DFT results

Crystal	Symmetry	Case	Method	Remark	Result
ZrO2	Pca21	Ta on Zr's site	HSE06 hybrid DFT	this method missed its lab check	highest stable defect charge state 1 e; lowest thermodynamically stable charge state -1 e
regular Si-O bonding site near the all-amorphous interface of SiO2 on InGaZnO4	-	0.4 Å into the amorphous InGaZnO4 from interface 1, total charge 0, reaction: Si-O + H2S → Si-SH + H-O	HISS	one path at one site in one model; not checked against measurements	energy of the initial state with respect to the neutral site plus free H2S 1.00 eV; TS energy referenced to the separated reactants, neutral site and gas-phase H2S 4.92 eV; FS energy referenced to the separated reactants, neutral site and gas-phase H2S 2.49 eV
Si(111), with one H on each top Si atom	-	surface Si atom (bonded to H and 3 Si, and to Mo of the adsorbate; level with the adsorbate-free surface's top heavy atom) beside reacted MoO2Cl2 (split into Cl2MoO (on H and Si) and O (on Si)), coverage 0.87 per nm²	r2SCAN on r2SCAN+rVV10 geometries	other products may be lower	ground-state partial charge on Si from Bader analysis 0.33 e; q_Bader(Si) with the core hole (hole charge included) -1.12 e
cyclo[C(CCH3)CHCH(O)CHCH]* → cyclo[C(CCH2)CHCH(O)CHCH]* + H* on Ru(10-11)	-	-	rev-vdW-DF2	not checked against measurements	reaction energy for separately adsorbed reactants and products -0.34 eV
bare amorphous InGaZnO4	-	Si atom (bonded to 3 Cl and Si) of intact adsorbed Si2Cl6, coverage 0.86 per nm²	HSE06 ΔSCF on r2SCAN+rVV10 geometries	not checked against measurements; one small patch, and a learned potential made the glass; at best metastable, as a reacted form is lower	Si 2p3/2 core-level shift (CLS) from the line of Si with bonds to 3 Cl and to Si in gas-phase Si2Cl6 -0.83 eV
Co(0001), with a full layer of H in fcc hollows	-	surface Co atom (bonded to 12 Co; 2.0 Å below the surface's top heavy atom; one of 16 alike)	r2SCAN ΔSCF on r2SCAN+rVV10 geometries	about the mean of a spin-split line	Co 2p3/2 BE shift from the substrate signal -0.01 eV; Co 2p3/2 core-level shift excluding final-state screening, relative to the same line of the substrate 0.20 eV; Co 2p3/2 final-state shift vs. the substrate line -0.21 eV
bare α-Al2O3(0001)	-	ordered monolayer of the alcohol C12H26O (R-OH → RO* + H*, R = dodecyl, H* on a surface anion), 3.41 molecules per nm², 2 per cell	rev-vdW-DF2	this kind of calculation missed its lab check; such tilts were far too large	average angle between the molecular tails and the surface normal 54.5 degrees
gaseous Co(NH2)2⁻	-	triplet, anion of: diamidocobalt	ωB97X-D3(BJ)	-	Hirshfeld charge q(Co) -0.14 e; Hirshfeld fragment charge of each amide (NH2) ligand -0.43 e; Hirshfeld spin on Co 1.94; Hirshfeld spin population on each NH2 ligand 0.03
gaseous Mo(CO)3(PF3)	-	name: tricarbonyl(trifluorophosphine)molybdenum	ωB97X-D3(BJ)	-	zero-point energy 0.981 eV
Mo3Al	Pm-3n	-	PBEsol + non-self-consistent spin-orbit coupling on rescaled r2SCAN geometries	not checked against measurements	bulk ballistic conductance per unit area along [100] at room temperature 0.554 ×10¹⁵ S/m²
Ta(NH3)I2* → TaI2* + NH3* on TaN(10-11) (ε phase, N-term.)	-	-	rev-vdW-DF2	this method puts whole depositions too far uphill	reaction energy for separately adsorbed reactants and products -0.26 eV
oxygen vacancy in amorphous indium–gallium–zinc oxide (In:Ga:Zn atomic ratio 2:1:3)	-	162-atom model no. 2	HSE06 (relaxed in HSE06) + transition-state theory with r2SCAN prefactors	a learned potential made the glass; not checked against measurements; the highest saddle's energy is only estimated; corrected for the glass's own relaxation	Arrhenius activation energy of the defect diffusivity (q = +2, 100–400 °C) 0.85 eV; log10 of the diffusion prefactor in cm²/s (charge +2, 100 to 400 °C) -0.5
4H-SiC(0001), with one H on each top Si atom	-	reaction Si-H* + MoOCl4 → Si-(MoOCl4·H)*, 0.98 nm² cell	rev-vdW-DF2//r2SCAN+rVV10	not checked against measurements; on the hexagonally stacked one of this polytype's two terraces	reaction energy before product desorption, relative to the separated reactants -0.27 eV
homogeneous gas-phase protolytic reaction between TiBr4 and H2O2 producing Ti(OOH)Br3 and HBr	-	-	CCSD(T)//ωB97X-D3(BJ)	the same calculation in ωB97M-V missed its lab check on activation energies; its basis overbinds saddles with such heavy atoms, so the barrier is probably too low	activation enthalpy at 298 K relative to the separated reactants on the singlet surface 20.4 kJ mol⁻¹
antipolar orthorhombic (Pbca) HfO2 with Si on 12.5% of the cation sites, with the dopants clustered on neighbouring sites	-	Hf28Si4O64 supercell, cell shape and volume relaxed to zero stress	HSE06 on r2SCAN+rVV10 geometries	not checked against measurements	theoretical band-gap energy (counting any defect levels) 5.47 eV
orthorhombic LaRh3Si2	Imma	structure optimized with r2SCAN, axes chosen so that b > a > c	r2SCAN + spin-orbit coupling	-	mean Fermi velocity vF 5.58 ×10⁵ m/s